DFT results

We ran r2SCAN on PdMoZr₆ (space group I4/mmm) and found that its hyperbolic bandwidth is 0.00 eV and its average interband ε₂ between 800 and 2500 nm is 52.
We ran r2SCAN on Nb₅LiO₈ (space group P2₁/c) and found that its minimum Li–O interatomic distance is 1.86 angstrom and its minimum Nb–O interatomic distance is 1.99 angstrom.
When GeS₂ (space group I4̄2d) is calculated with r²SCAN + spin-orbit coupling, the SOC-induced valence-band spin splitting is 2 meV, the spin-splitting parameter α of the valence band is 0.09 eV Å and the conduction band spin-splitting energy is 11 meV.
We ran r2SCAN on YbRe2 (space group P63/mmc) and found that its Yb 5d orbital occupancy per atom is 2.2, its E_F-referenced center of mass of the occupied Yb 5d partial DOS is -2.47 eV, its Yb 4f orbital occupancy per atom is 13.5, its E_F-referenced center of mass of the occupied Yb 4f partial DOS is -0.51 eV, its Re 5d orbital occupancy per atom is 5.9 and its E_F-referenced center of mass of the occupied Re 5d partial DOS is -2.62 eV.
We ran r²SCAN+rVV10 on La4AsP2Te (space group P2/m) and found that its hyperbolic bandwidth is 0.00 eV and its average interband ε₂ between 800 and 2500 nm is 1.1.
We ran r2SCAN on A-type Pu₂O₃ and found that its heat of formation is -3.38 eV per atom. Experiment gives it a formation enthalpy of -1715.4 kJ/mol (beta).
When BiSF (space group P3m1) is calculated with r²SCAN+rVV10 shifted to the HSE06 gap, the ordinary refractive index at 589 nm is 3.09 and the n (E ∥ c, λ = 589 nm) is 3.02.
We ran r²SCAN+U on Ni2Co(PO4)2 (space group P21) and found that its C46 is -15.0 GPa.
When LiGaSiO4 (space group R3) is calculated with r2SCAN, the O 2p orbital occupancy per atom is 5.1 and the normalized first moment of the occupied O 2p projected density of states about the VBM is -2.23 eV.
We ran r²SCAN+rVV10 on BiAgSBr₂ (space group Cmcm) and found that its V_zz(S) is -7.94 ×10²¹ V/m², its EFG asymmetry parameter η at the S site is 0.43, its size of the S NMR quadrupolar coupling C_Q is 13.3 MHz, its highest NQR transition frequency for S is 6.87 MHz, its V_zz(Br) is 11.8 ×10²¹ V/m² and its EFG asymmetry parameter η at the Br site is 0.54.
We ran r2SCAN on CrTa₂B₂ (space group P4/mbm) and found that its ε′(633 nm) is 4.0 and its optical dielectric constant (imaginary part, 633 nm) is 23.
We ran r2SCAN on Na₂TiO₆H₆ (space group R3̄) and found that its r2SCAN-calculated gap in the absence of spin-orbit effects is 3.78 eV.
When Na₃BiAsO₇B (space group P2₁/m) is calculated with r2SCAN, the energy above the ground-state hull is 26 meV atom⁻¹, the atomisation energy per atom is 4.54 eV per atom, the volumetric mass density is 4.38 g/cm3 and the ΔE_f with SOC is -1.851 eV per atom.
When Sr2LaSi4 (space group Immm) is calculated with r2SCAN, the wavelength of the reflectance dip is 540 nm and the R_min at the reflectivity dip is 31 %.
When SnScTlS₃ (space group Cmcm) is calculated with r²SCAN+rVV10, the in-plane electron effective mass is 0.60 m_0, the m*_DOS (electrons) is 2.6 m_0, the effective conduction band density of states (300 K) is 1.1e+20 cm^-3, the energy separation to the next conduction band is 0.00 eV, the hole effective mass m_p* is 0.91 m_0 and the in-plane hole effective mass is 0.66 m_0.
When RhAcLi₂H₈ (space group P3̄m1) is calculated with r2SCAN, the electron eff. mass (ab plane) is 0.56 m_0 and the electron effective mass along c is 0.43 m_0.
When Sr₄Te₂SeS (space group P2/m) is calculated with r²SCAN+rVV10 shifted to the HSE06 gap, the static index of refraction (electronic only) is 2.25, the ion-clamped dielectric constant is 5.08, the n at 589 nm is 2.40, the Δn (long-wavelength limit) is 0.007, the Δn at 589 nm is 0.001 and the E_onset (direct absorption, α = 1/μm) is 3.11 eV.
When Au₅Ba₈ (space group C2/m) is calculated with r2SCAN, the average volume of barium atoms by Bader partitioning is 44.1 Å^3 and the average volume of gold atoms by Bader partitioning is 48.8 Å^3.
When CaHBr (space group P4/nmm) is calculated with r²SCAN+rVV10, the m*_DOS (electrons) is 0.89 m_0, the effective conduction band density of states (300 K) is 2.1e+19 cm^-3, the energy separation to the next conduction band is 0.60 eV, the hole effective mass m_p* is 1.1 m_0, the density of states effective mass of holes is 1.5 m_0 and the valence band effective density of states N_v at 300 K is 4.4e+19 cm^-3.
When Pt₄Mg₄Sc₅ (space group I4/m) is calculated with r2SCAN, the ħω_p is 2.61 eV, the root mean square (RMS) electron velocity on the Fermi surface is 2.57 ×10⁵ m/s, the bulk resistivity × electron mean free path is 20.2 ×10⁻¹⁶ Ω m², the minimum plasma frequency is 2.35 eV, the Drude plasma energy (maximum over directions) is 3.07 eV and the resistivity scaling figure of merit ρλ for the best axis is 15.3 ×10⁻¹⁶ Ω m².
When Cr₂MnAg₃Se₆ (space group C2/m) is calculated with r2SCAN, the computed band gap is 0.00 eV.
We ran r²SCAN+rVV10 on C24H12N2S2 (space group P-1) and found that its S 3p orbital occupancy per atom is 3.6 and its normalized first moment of the occupied S 3p projected density of states about the VBM is -3.74 eV.
We ran r²SCAN+rVV10 on Tl2PtI5 (space group Fmmm) and found that its Im ε_inter at ħω = 0.5 eV is 0.01, its Im ε_inter at ħω = 0.75 eV is 0.06, its Im ε_inter at ħω = 1 eV is 0.34, its Im ε_inter at ħω = 1.25 eV is 0.73, its Im ε_inter at ħω = 1.5 eV is 1.1 and its Im ε_inter at ħω = 2 eV is 3.2.
When Pt₈NiCa₃ (space group R3̄m) is calculated with r2SCAN, the Im ε_inter at ħω = 3 eV is 10 and the Im ε_inter at ħω = 5 eV is 5.9.